First-principles data

formula, space group, case, theory, surface energy [J/m2]
Zr8Ru2N5(01-12) surface, No. 164, -, r2SCAN meta-GGA, 1.80
D03 Ta3W(331) surface, -, -, r2SCAN meta-GGA, 3.02
Ba3ZnO4(210) surface, No. 123, -, r2SCAN meta-GGA, 0.62
LuScZrWRu4(0001) surface, No. 160, -, r2SCAN meta-GGA, 2.22
TaCuGa2(111) surface, No. 123, -, r2SCAN meta-GGA, 1.56
Zn4PS2Br(010) surface, No. 31, -, r2SCAN meta-GGA, 0.40
Fe3Al4(201) surface, No. 12, -, r2SCAN meta-GGA, 1.97
rammelsbergite (NiAs2), Pnnm, "(101) surface, no spin", r2SCAN meta-GGA, 0.72